compound; space group; system; method; remark; result; observed
nickel silicide (Ni2Si); P-62m; (10-10) face, 5.5 Å thin film; HSE03; doubtful; work function 4.89 eV; Ni2Si (Pnma): work function 4.9 eV
strontium gallium silicide (Sr4GaSi3); Pmm2; Pb_Ga, 1/4 substitution; HISS; doubtful: the average over energy may be far from the value at the Fermi level itself, and can even change the other way; density of states within about 0.4 eV of the Fermi level 0.218 states/eV per atom; -